With HSE06, we obtain for MnCoPtGa (F-43m) (remark: doubtful: it includes the strain energy of another functional's geometry) an E_f of -0.65 eV per atom.
With LDA, we obtain for PtCo3Ge4 (Pm) (remark: doubtful: it includes the strain energy of another functional's geometry) an E_f of -0.38 eV per atom.
With r²SCAN, we obtain for CrN2 (P-6m2) an E_f of -0.33 eV per atom.
With r2SCAN+D3(BJ), we obtain for Cu2PS4 (I-42m) an E_f of -0.38 eV per atom.